crystal, case, functional, remark, Bader charge of Cu (ground state) [e], "Bader charge of Cu (with the core hole, counting its charge) [e]", range of the initial-state Cu 2p3/2 shifts over the like atoms (highest less lowest) [eV]
bare Cu(111), "surface Cu atom (bonded to 9 Cu, and to C of the adsorbate; 0.1 Å above the adsorbate-free surface's top heavy atom; one of 3 alike) beside the adsorbed product of the step CoCp(CO)2 → Co(C5H5)(CO)* + CO*, coverage 1.14 per nm²", r2SCAN on r2SCAN+rVV10 geometries, not fully relaxed in its magnetic state; the product may have lower forms, 0.10, 0.56, 0.13